Q: What does r2SCAN give for a 2D sheet of MgMnBr4?
A: The ΔH_f is -1.59 eV atom⁻¹.

Task: estimate the MACE-MPA-0 (machine-learned potential) result for HfTiSiGeO8 in I-4m2.
Answer: ΔH_f -2.83 eV atom⁻¹